Calculated properties

When interstitial Cr in zinc-blende CdS [F-43m] (with the pure elements as reservoirs) is calculated with rev-vdW-DF2 with HSE06 band edges (remark: a lower state may be missing; not checked against measurements), the E_form (EF at midgap) is 1.27 eV and the q minimizing the formation energy E_f(q) at EF = Eg/2 above the VBM is 2 e.